{"compound": "FeTi", "system": "slab cut parallel to the (110) plane, roughly 12 Å in thickness, outermost Fe sites occupied by Ru", "method": "WC", "density of states within about 0.2 eV of the Fermi energy [states/eV per atom]": 0.627}